When Pt2Pd8MgInGe2 in I4/mmm, #139 is calculated with SCAN (remark: doubtful: it includes the strain energy of another functional's geometry), the energy of mixing from PtPd4InGe and PtPd4MgGe in the P4/mmm structure is -1.736 meV/atom.